rhombohedral lanthanum aluminate (No. 167), In dopant on an Al site (InAl) / DD-RSH-CAM / nearest-neighbor In-O distance (charge state +1): 2.05 Å / magnitude of the In displacement from its lattice site for defect charge +1: 0.04 Å / nearest-neighbor In-O distance (charge state 0): 2.06 Å / magnitude of the In displacement from its lattice site for defect charge 0: 0.00 Å